According to r²SCAN, a neutral boron-on-phosphorus antisite defect (B(P)) (site 2 of 2) in B2NP [R3m, rhombohedral] (32-atom cell, from the pure elements) has a formation energy of 0.99 eV.
At the HSE level, a neutral vacancy on the barium sublattice (V(Ba)) in BaAu3Ga2 [P6/mmm, hexagonal] (36-atom cell, from the pure elements) (remark: doubtful: it includes the strain energy of another functional's geometry) shows a formation energy of 1.98 eV.